Simulation summary

At the r²SCAN level, an In atom (neighbours O at 2.06, 2.06, 2.10, 2.13 and 2.33 Å; nearest metal Ga at 3.00 Å) in a-InGaZnO (In:Ga:Zn = 3:1:1) (quenched, defect-free, sample ID 5) (remark: not checked against measurements; a learned potential made the glass) shows an initial-state In 1s core-level shift (CLS) from the mean In binding energy in the defect-free film of -0.08 eV.
According to rev-vdW-DF2, cyclo[CCCHCHCCHCHCH]* → CHCHCCCHCHCCH* on Rh(100) (remark: not checked against measurements) has a reaction energy E_rxn, non-interacting separate adsorbates of -1.08 eV.
At the r²SCAN level, Co on Si's site in Pd2Si in P-62m (the lowest of the inequivalent sites) shows a Bader charge on Co of 0.39 e, a local magnetic moment on Co of 2.08 Bohr magnetons, a relaxation volume of 3.5 Å^3, a minimum Co-Si distance of 2.50 Å and a minimum Co-Pd distance of 2.51 Å.
At the r2SCAN ΔSCF on HSE06 geometries level, a Si atom (bonded to 3 Si at 2.31 to 2.33 Å and 1 Ge at 2.37 Å; 4.0 Å from the defect's centre; 6.0 Å into the Si0.75Ge0.25 from the Si0.75Ge0.25/SiO2 interface at the channel's upper face) at C on Si's site with added H (charge 0; spin moment 1 μB; 3.1 Å into the Si0.75Ge0.25 from the Si0.75Ge0.25/SiO2 interface at the channel's upper face) in a stack of HfO2/SiO2 on Si0.75Ge0.25(001) strained to Si (remark: atoms' shifts narrowly missed their lab check; one small model of the interface; the alloy is an ordered stand-in; the mean of any spin-split line; the frozen core made Si's shifts 12% too large in test molecules) shows a shift in the silicon 2p core-electron binding energy from its mean inside the pristine Si0.75Ge0.25 of -0.12 eV.